Task: estimate the rev-vdW-DF2 result for Mo(HI)(NH)I adsorbed on Mo/N-terminated β-Mo2N(001) (remark: the program warned about an electronic state; some starts fell apart, so it may be short-lived).
Answer: N–H bond distance in the adsorbate 1.02 Å

Task: estimate the rev-vdW-DF2 result for Ti(NH2)I adsorbed on N/Ti-terminated TiN(100).
Answer: N–H bond distance in the adsorbate 1.02 Å